| Formula | Space group | Functional | Result |
|---|---|---|---|
| monoclinic ZrTi2Ni2Pd2As4 | No. 6 | r2SCAN | electric field gradient (EFG) Vzz at zirconium nuclei -4.99 ×10²¹ V/m²; (Vxx − Vyy)/Vzz at the Zr site 0.76; magnitude of e²qQ/h at the Zr site 21.2 MHz; max. NQR freq. (Zr) 5.84 MHz |
| tetragonal YbCoIn5 | No. 123 | r2SCAN | electric field gradient (EFG) Vzz at cobalt nuclei 0.58 ×10²¹ V/m²; (Vxx − Vyy)/Vzz at the Co site 0.00; magnitude of e²qQ/h at the Co site 5.86 MHz; max. NQR freq. (Co) 1.26 MHz |